## Y2Co5GaB2 (space group P4/mbm)
r²SCAN results
electric field gradient V_zz at Y: 14.9 ×10²¹ V/m²
η_Q(Y): 0.51
electric field gradient V_zz at Ga: 5.44 ×10²¹ V/m²
η_Q(Ga): 0.06
absolute value of the nuclear quadrupole coupling constant of gallium: 22.5 MHz
highest pure quadrupole resonance frequency of gallium: 11.3 MHz